Calculations on Au diffusion along the coincidence interface of Cu(111) with Si-terminated 3C-SiC(111) (matched at 13:9 surface cells, rotated by 13.9°, SiC strained by -1.4% and -1.4%) with r2SCAN (remark: this method missed its lab check; an idealized interface) yield an E(substitutional Au) − E(most stable Au state there) of 0.00 eV and a substitutional gold–copper vacancy pair energy relative to the most stable gold state there of 0.90 eV.